First-principles data

- α-cristobalite SiO2(101) with 2.4 OSiMe3 and 2.4 OH per nm², C atom (in C2H4O; bonded to H, O and C, and to C of the surface) of reacted MeCHO (turned into C3H7O (with CH3 from the slab, on Si)), coverage 0.61 per nm²: PBEsol ΔSCF on r2SCAN+rVV10 geometries (remark: its lab check passed, but had no case like this; one of several forms of this termination; other products may be lower) core-level C 1s binding energy (from the vacuum level of the adsorbate-free surface, calibrated to one measured line) 291.63 eV